manganochromite (MnCr₂O₄) | r2SCAN | shear modulus 65 GPa | Young's modulus 176 GPa
Ta₂Ga₃Al₃ (P-4m2) | r2SCAN | shear modulus 108 GPa | Young's modulus 259 GPa
La3RuAg (Cmcm) | r2SCAN+rVV10 | shear modulus 12 GPa | Young's modulus 32 GPa
Cd₃ZnSe₄ (P-43m) | r2SCAN+rVV10 | shear modulus 17 GPa | Young's modulus 47 GPa
Hf₂TcAl (Fm-3m) | r2SCAN | shear modulus 67 GPa | Young's modulus 177 GPa
defect chalcopyrite CdAl₂S₄ | r2SCAN+rVV10 | shear modulus 23 GPa | Young's modulus 60 GPa
Tc₂Al (I4/mmm) | r2SCAN | shear modulus 133 GPa | Young's modulus 337 GPa
TbFe2Al (P-3m1) | r2SCAN | shear modulus 51 GPa | Young's modulus 129 GPa
LaCoN3 (P21/c) | r2SCAN | shear modulus 38 GPa | Young's modulus 103 GPa
V₃GaC₂ (P6₃/mmc) | r2SCAN | shear modulus 152 GPa | Young's modulus 370 GPa
Mg₂Ga₂Te₅ (P-3m1) | r2SCAN+rVV10 | shear modulus 18 GPa | Young's modulus 46 GPa
K₃SnTe₃ (P2₁/c) | r2SCAN+rVV10 | shear modulus 9 GPa | Young's modulus 23 GPa